Simulation summary

Formula; Symmetry; System; Theory; Remark; γ_surf [J/m2]
(100) tetragonal V8Cr surface; I4/mmm; thickness t = 8.8 Å; MACE-MPA-0 (machine-learned potential); -; 2.81
(11-20) rhombohedral MgCd2ZnS4 surface; R3m; thickness t = 4.0 Å; GAM; doubtful: it includes the strain energy of another functional's geometry; 0.34
LiLuTe2; P-3m1; (11-20) surface, 8.4 Å film; r2SCAN+D3(BJ)-ATM; -; 0.69
(101) tetragonal YSc2Pd3 surface; P4/mmm; thickness t = 9.4 Å; HSE06; doubtful: it includes the strain energy of another functional's geometry; 1.47
(110) tetragonal Nb5Mo4Al surface; P4/mmm; thickness t = 9.1 Å; PBEsol; -; 2.61
(001) rock-salt strontium monosulfide surface; -; thickness t = 9.0 Å; r2SCAN; -; 0.46
(010) monoclinic SrLaCuTe3 surface; P2_1/m; thickness t = 8.7 Å; PET-OMat-S (machine-learned potential); -; 0.44
(100) tetragonal Hf4MoGe3 surface; I4/mcm; thickness t = 10.4 Å; r2SCAN; -; 2.14
(10-11) trigonal AlSnO3 surface; P-31m; thickness t = 10.8 Å; PBEsol; -; 1.44
(11-20) trigonal YScSe2 surface; P-3m1; thickness t = 9.5 Å; PET-OMat-S (machine-learned potential); -; 0.78
(010) orthorhombic Ba2CaF6 surface; Immm; thickness t = 5.9 Å; r2SCAN; -; 0.68
(010) monoclinic wolframite scandium orthoniobate surface; -; thickness t = 17.0 Å; SevenNet-l3i5 (machine-learned potential); doubtful: the cells may differ in a second way, such as a distortion that only some of them made, so their differences needn't come from the stated change; 0.74